DFT-r2SCAN predicts that MgHfCu4Zn2 [P4/mmm] has a N(E) within ~0.2 eV of EF of 0.332 states/eV per atom.
DFT-HSE06 predicts that PbCdTe2 [P3m1] has a calculated band-gap energy of 1.08 eV.
DFT-r2SCAN gives AgAuIn4 [P4/mmm] a density of 8.842 g/cm³, a nearest-neighbor distance averaged over all atoms of 2.854 Å, a mean separation ⟨d⟩ between gold and its 8 closest neighbors of 2.853 Å and a mean separation ⟨d⟩ between silver and its 8 closest neighbors of 2.860 Å.
HSE06+D3(BJ) predicts that ordered GaSe0.5S0.5 [R3m] (+1% strain applied along the [1-100] axis) has a calculated min. direct gap of 1.965 eV, a strain energy of 0.727 meV/atom and a σ (uniaxial, tension positive) of 1.047 GPa.
DFT-HSE06 predicts that ordered Hg0.75Zn0.25Se0.25Te0.75 [Pmm2] (biaxially strained by +1.6% in the (001) plane) has a calculated band-gap energy of 0.29 eV.
DFT-PBEsol predicts that RbPS3 [Immm] has an average volume per atom of 27.0 Å³ per atom.
DFT-PBEsol gives ordered HgSe0.75Te0.25 [P3m1] an average volume per atom of 30.2 Å³ per atom.
r2SCAN-L predicts that TiNb3 [Fm-3m] (in the TiW3 lattice) has a calculated band-gap energy of 0.00 eV.
M06 predicts that Na2GeMoN4 [I-4] (+0.8% strain applied along the [001] axis) has a calculated band-gap energy of 3.73 eV.
DFT-PBEsol gives RbZnP [P6_3/mmc] a minimum optical phonon frequency ω_min at the Γ point (imaginary modes negative) of 55.14 cm⁻¹.
DFT-r2SCAN gives ZnSnO3 [R32] a calculated band-gap energy of 1.87 eV. When ZnSnO3 (phase not stated) is measured, the band gap is 3.5 eV (1e+20 carriers per cm³).
vdW-DF-C09 predicts that NaBa4CuC2O10 [I-42m] (3 GPa) has a calculated band-gap energy of 1.13 eV.
MS1 gives Mg3STe2 [Imm2] a formation energy of -1.13 eV per atom.
DFT-HSE06 gives ordered Cd0.5Hg0.5Se [I-42d] an average volume per atom of 29.3 Å³ per atom.
DFT-PBEsol gives SrN2 [I4/mmm] an average volume per atom of 14.8 Å³ per atom.
DFT-r2SCAN predicts that TiGeO4 [I-4m2] (remark: doubtful: two programs disagree under PBEsol) has an average lattice thermal conductivity at 300 K of 22.51 W/(m·K), a lattice contribution to the thermal conductivity normal to the c axis at 300 K of 24.90 W/(m·K), a lattice thermal conductivity parallel to c (300 K) of 17.73 W/(m·K) and a κl,avg (300 K, no isotope scattering) of 22.92 W/(m·K).